DFT results

At the HSE06 level, a sheet of PbSe shows a calculated band gap of 1.68 eV.

At the CHGNet 0.3.0 (machine-learned potential) level, Li2ZrF6 (P-31m) ((0001) biaxial strain, ε = -0.5%) shows an elastic strain energy of 0.134 meV per atom and an average in-plane stress (tensile positive) of -0.366 GPa.

At the PBE level, Ag3IBr2 (P-3m1) (remark: doubtful) shows a direction-averaged optical dielectric constant of 6.509.

According to vdW-DF-cx, Ga2TeS (R-3m) has an atomic volume of 21.8 Å³/atom.

According to r2SCAN, SiSn (P6_3mc) (+2% [1-100] uniaxial strain) has a lowest zone-centre optic mode frequency (negative when imaginary) of 51.06 cm-1.

According to PBEsol+D3(BJ), LaAlO3 (Imma) (remark: doubtful: it includes the strain energy of another functional's geometry) has an energy relative to the Pm-3m phase of -4.39 meV per atom.

At the MS2 level, LuNbO4 (P-4m2) shows a calculated minimum direct band gap of 2.147 eV.

According to WC, a sheet of TaNbS2Se2 has a density of states N(E) averaged over approximately EF ± 0.2 eV of 0.703 states/eV per atom.

At the HSE06@PBE level, Tl3BiSbCl9 (P3m1) shows a calculated minimum direct band gap of 3.490 eV.

At the PBE level, Rb4HCl3 (P4/mmm) ((100) biaxial strain, ε = -0.5%) shows a calculated minimum direct band gap of 3.537 eV.

Experimentally, CoGe2 (face-centered orthorhombic) has a density of 7.5 g/cm³. At the PBEsol level, CoGe2 (Cmce) shows a unit-cell parameter a of 10.76 Å, a cell length b of 5.597 Å, a c of 5.601 Å, a crystal density of 8.039 g/cm3, a mean nearest-neighbor separation of 2.444 Å and a minimum first-shell coordination distance d_min of Co of 2.438 Å.

According to PBE, GaAl2SbAs2 (I-4m2) (pressure: 2 GPa) (remark: without LO-TO splitting) has a top zone-centre optical mode of 367 cm-1.